Calculations on one Sn atom on suspended single-layer 1H-WSe₂ with a pair of neighbouring V_Se in the upper face with r2SCAN+rVV10 (remark: not checked against measurements) yield a barrier to pass through the sheet from where it lands (from above) of 5.01 eV and a barrier to pass through the sheet from where it lands (from below) of 2.85 eV.
Calculations on a surface Mo atom (bonded to 10 Mo, and to 3 C of the adsorbate; 0.2 Å above the adsorbate-free surface's top heavy atom) beside intact adsorbed hexafluorobutadiene on adsorbate-free Mo (110) facet (at a coverage of 0.89/nm²) with r2SCAN+rVV10 (remark: at best metastable, as a reacted form is lower) yield a shortest bond length Mo-Mo of 2.73 Å, a longest bond length Mo-Mo of 3.20 Å, a shortest bond length Mo-C (to the adsorbate) of 2.16 Å and a longest bond length Mo-C (to the adsorbate) of 2.33 Å.
Calculations on hafnium in an interstitial position in silicon-I (charge +2, spin 1, about C3v symmetry, nucleus: Si with 4 Si at 2.35 to 2.36 Å, 4.53 Å from the atom with the most spin, mean of 6 alike) with HSE (remark: the ground state is unsure) yield a net spin on the atom (in its Voronoi cell) of 0.010 electrons, a net s spin on the atom (in its PAW sphere) of 0.002 electrons and a net d spin on the atom (in its PAW sphere) of 0.001 electrons.
Calculations on one Ar atom in glassy Si₃N₄ (at rest in the lowest-energy site of one cell, centered 2.66 Å from the nearest atom of the pristine glass, shortest contact Ar–N 2.79 Å) with r2SCAN+rVV10 (remark: a learned potential made the glass) yield a Bader charge of Ar of -0.05 e, a largest displacement of an atom of the glass of 0.18 Å and a strain energy of the glass of 0.15 eV.
Calculations on the gas-phase dissociative electron attachment e⁻ + InCl2(OH) → InCl2⁻ + OH with B2GP-PLYP-D3(BJ)//ωB97X-D3(BJ) (remark: not checked against measurements) yield a thermochemical threshold energy at 0 K of 0.09 eV.
With binary-encounter-Bethe (BEB) theory on Hartree-Fock orbitals with an ωB97M-V threshold, we obtain for gaseous RhH(PF3) (name: hydrido(trifluorophosphine)rhodium) (remark: not checked against measurements; Hartree-Fock's electronic state may differ from DFT's) a total electron-impact ionization cross section at 70 eV of 11.1 Å², a total electron-impact ionization cross section at 100 eV of 11.4 Å², a total electron-impact ionization cross section at 200 eV of 9.91 Å², a total electron-impact ionization cross section at 500 eV of 6.30 Å² and a total electron-impact ionization cross section at 1000 eV of 3.95 Å².
With HSE06 ΔSCF on r2SCAN geometries, we obtain for a Zn atom (neighbours O at 1.92, 1.93 and 2.01 Å; H at 1.66 Å; nearest metal Zn at 2.93 Å; 1.66 Å from the defect) at interstitial H (charge -1; as H on metal; nearest metals Zn at 1.7 Å, Zn at 1.7 Å, Ga at 2.8 Å, Zn at 3.4 Å and Ga at 3.5 Å) in amorphous InGaZnO4 (remark: not checked against measurements; a learned potential made the glass; usually not the lowest form at this charge; includes a lasting rearrangement of the glass; without the cell's charged background, about 0.2 eV higher per unit of positive charge) a core-level Zn 2p binding-energy shift (relative to its element's mean in the defect-free film) of -0.28 eV.
With r²SCAN, we obtain for Sc-doped rocksalt GaN with 25% of the cation sites substituted (σ = 0, single SQS configuration, Ga₃₆Sc₁₂N₄₈) (remark: the same calculation in r2SCAN+rVV10 missed its lab check) an energy relative to the wurtzite phase of 528.8 meV per formula unit.